Within DFT-PBE, Cd4ZnAuLi2 (R3m) is found to have an E_form of -0.20 eV atom⁻¹. Within DFT (LDA), PbSi2Ge3 (C222) (remark: doubtful: it includes the strain energy of another functional's geometry) is found to have an E_form of 0.17 eV atom⁻¹. Within DFT (LDA), Fe2NaAs2 (I4/mmm) (remark: doubtful: it includes the strain energy of another functional's geometry) is found to have an E_form of -0.18 eV atom⁻¹. HfVN2 (P4/mmm) was studied in PW91 (remark: doubtful: it includes the strain energy of another functional's geometry), where its E_form equals -1.54 eV atom⁻¹. Chevrel-phase Mo6LiSe8 (R-3) was studied in vdW-DF-cx, where its E_form equals -0.61 eV atom⁻¹. Ni5La2B2 (R-3m) was studied in DFT-PBE, where its E_form equals -0.37 eV atom⁻¹. Within DFT-PBE, Ge2SbBiSe5 (P3m1) (remark: doubtful: it includes the strain energy of another functional's geometry) is found to have an E_form of -0.28 eV atom⁻¹. Within vdW-DF-C09, GeSb2Se4 (R3m) is found to have an E_form of -0.28 eV atom⁻¹. Within r2SCAN+rVV10, BAlAsBi (P3m1) is found to have an E_form of 0.15 eV atom⁻¹. Ge11C (P3m1) was studied in SevenNet-0 (machine-learned potential), where its E_form equals 0.22 eV atom⁻¹. VTi2TaSi4 (Pmm2) was studied in BLYP (remark: doubtful: it includes the strain energy of another functional's geometry), where its E_form equals -0.11 eV atom⁻¹. Sn2CSi5 (Pm) was studied in optB86b-vdW (remark: doubtful: it includes the strain energy of another functional's geometry), where its E_form equals 0.32 eV atom⁻¹. Within DFT-PBEsol, HgCd2BeTe4 (Pmm2) is found to have an E_form of -0.28 eV atom⁻¹. Within DFT-PBE, Nb2CAs MAX phase (remark: doubtful: it includes the strain energy of another functional's geometry) is found to have an E_form of -0.68 eV atom⁻¹. SrTaNO2 (Ama2) was studied in MACE-MPA-0 (machine-learned potential), where its E_form equals -2.53 eV atom⁻¹. SnTiTe4 (Imma) was studied in DFT (LDA), where its E_form equals -0.37 eV atom⁻¹. ordered Y3Sc0.5Ga0.5N4 (C2/m) was studied in DFT-r2SCAN (remark: doubtful: it includes the strain energy of another functional's geometry), where its E_form equals -1.74 eV atom⁻¹. PtCoSi4 (R-3m) was studied in PET-OMat-S (machine-learned potential), where its E_form equals -0.44 eV atom⁻¹. Zn2EuAs2 (P-3m1) was studied in DFT-PBE, where its E_form equals -0.68 eV atom⁻¹. MoHfN2 (C2/m) was studied in DFT-r2SCAN, where its E_form equals -1.24 eV atom⁻¹. Within rev-vdW-DF2, Ge2Ga2Te5 (P-3m1) is found to have an E_form of -0.13 eV atom⁻¹. SnTiS4 (P-3m1) was studied in PBE+rVV10L (remark: doubtful: it includes the strain energy of another functional's geometry), where its E_form equals -0.88 eV atom⁻¹. Within PET-MAD-S 1.6 (machine-learned potential), ordered Ga0.5In0.5N (Cm) is found to have an E_form of -0.36 eV atom⁻¹. Within RPBE, ordered PdGe0.25Si0.75 (Pm) (remark: doubtful: it includes the strain energy of another functional's geometry) is found to have an E_form of -0.41 eV atom⁻¹.